According to DFT (LDA), the neutral sulfur vacancy (site 1 of 4) in monoclinic KYGeS4 in P2_1 (28-atom cell, from the pure elements) (remark: doubtful: it includes the strain energy of another functional's geometry) has a formation enthalpy of 2.10 eV. At the DFT-HSE06 level, the trigonal Ta2Nb2CN3(11-20) surface in P-3m1 (6.1 Å film) shows a N(E) within ~0.2 eV of EF of 0.311 states/eV per atom. According to PET-OMAD-S (machine-learned potential), the neutral nitrogen vacancy (next to 2 Mo, 1 Ti and 3 Zr) in triclinic Zr3TiMo2N6 in P-1 (36-atom cell, from the pure elements) has a formation enthalpy of 2.95 eV. According to HISS, the monoclinic Sc2GaAlN4(0 1 0) surface in C2/m (6.1 Å film) (remark: doubtful: it includes the strain energy of another functional's geometry) has a surface energy γ of 2.48 J m-2. According to DFT-PBEsol, orthorhombic Ta5MoPt10 in Immm has a bulk elastic modulus of 280 GPa. According to PET-OMAD-S (machine-learned potential), mercury substituting for indium in wurtzite InP (1 in 24) has a substitution energy E_sub of 1.02 eV. At the SevenNet-0 (machine-learned potential) level, rhombohedral TiTaZnC in R3m shows a formation energy per atom of -0.59 eV per atom. At the PET-OMat-S (machine-learned potential) level, orthorhombic In3GaP3Sb in Amm2 shows a bulk elastic modulus of 54 GPa. According to BEEF-vdW, the orthorhombic ScTe2(1 0 0) surface in Immm (11.7 Å film) (remark: doubtful: it includes the strain energy of another functional's geometry) has a surface energy γ of 0.61 J m-2. At the DFT (LDA) level, trigonal NbWTe4 in P-3m1 shows a N(E) within ~0.4 eV of EF of 0.486 states/eV per atom. At the DFT-HSE06 level, the neutral titanium vacancy (14-fold site) in hexagonal Ti2Al in P6_3/mmc (36-atom cell, Al-rich) (remark: doubtful: it includes the strain energy of another functional's geometry) shows a formation enthalpy of 1.73 eV. At the DD-PBE0 level, a neutral cobalt-on-arsenic antisite in orthorhombic CoAsO4 in Pnc2 (48-atom cell) (remark: doubtful) shows a calculated max. energy gap near EF of 1.103 eV. According to DFT-HSE06, cubic Ir7Al in Fm-3m has a N(E) within ~0.4 eV of EF of 0.546 states/eV per atom. At the DFT-HSE06 level, the tetragonal Rh4Ni3Ge(1 0 0) surface in I4/mmm (3.8 Å film) shows a N(E) within ~0.2 eV of EF of 0.312 states/eV per atom, a spin polarization near the Fermi level of -36.29 % and a maximum local spin moment of 1.421 Bohr magnetons. At the DFT (LDA) level, a neutral silicon-on-germanium antisite (site 6 of 7) in trigonal Sn8Ge7Si in P3m1 (48-atom cell) (remark: doubtful) shows a N(E) within ~0.4 eV of EF of 0.150 states/eV per atom. At the r2SCAN+rVV10 level, a neutral Y vacancy in Y2Sc2GaN5 in R-3m (30-atom cell) (remark: doubtful: the moment doesn't fit the electron count, so bands are partly filled on this k-mesh) shows a M_tot per cell of 1.976 Bohr magnetons and a maximum local spin moment of 0.351 Bohr magnetons. At the BEEF-vdW level, the neutral cobalt vacancy in rhombohedral RhCo2Al4 in R-3m (28-atom cell) shows a N(E) within ~0.4 eV of EF of 0.497 states/eV per atom. According to vdW-DF2, ruthenium substituting for silver in monoclinic AgNCO in P2_1/m (1 in 8) (remark: doubtful: it includes the strain energy of another functional's geometry) has a substitution energy E_sub of 2.37 eV. According to DFT-HSE06, sulfur substituting for phosphorus in tetragonal Sr2Pd4PSb3 in P-4m2 (1 in 4) has a N(E) within ~0.4 eV of EF of 0.388 states/eV per atom. At the PET-MAD-S 1.6+D3(BJ) (machine-learned potential) level, trigonal AlSCl in P3m1 shows an arithmetic mean of the Voigt and Reuss shear moduli of 16.21 GPa, a polycrystalline Young's modulus (Hill) of 41.32 GPa, an elastic stiffness coefficient c11 of 90.52 GPa, an elastic stiffness coefficient c12 of 30.36 GPa, an elastic stiffness coefficient c13 of 6.03 GPa and an elastic stiffness coefficient c33 of 40.43 GPa. At the DFT-HSE06 level, the neutral niobium vacancy (site 3 of 5) in tetragonal TaNb14Rh in P4/mmm (32-atom cell) shows a N(E) within ~0.4 eV of EF of 0.877 states/eV per atom. At the DFT-r2SCAN level, rhombohedral Mg6Ga5N in R-3c shows a N(E) within ~0.4 eV of EF of 0.253 states/eV per atom. According to r2SCAN+D3(BJ), a neutral zirconium-on-hafnium antisite (site 1 of 2) in trigonal Hf2Zr2TiSe10 in P3m1 (45-atom cell) has an average outward relaxation of the first-neighbor shell around the defect of 0.019 Å and a largest host-atom relaxation distance of 0.020 Å. According to r2SCAN+rVV10, the orthorhombic Rb2MgHF3(1 0 0) surface in Immm (8.1 Å film) has a CBM depth below vacuum of 0.36 eV.